* an O vacancy with Mg in place of Hf beside it near the interface of amorphous HfO2 on amorphous In2O3, 0.0 Å into the amorphous HfO2 from interface 1: HSE06 hybrid DFT (remark: one site in one model) net spin moment (charge state 0) 0.00 μB
* missing O atom with F added, near the boundary of amorphous SiO₂ on amorphous InGaZnO₄ (model 2), 3.4 Å into the amorphous InGaZnO4 from interface 2: HSE06 hybrid DFT (remark: one site in one model) net spin moment (charge state +1) 0.00 μB, length of the F atom's shortest bond, to Ga (charge state +1) 2.119 Å, intrinsic atomic orbital (IAO) charge of the F atom (charge state +1) -0.57 e